First-principles data

Calculations on cubic GaCoMnNb in F-43m with DFT-PBEsol yield a B0 of 226 GPa.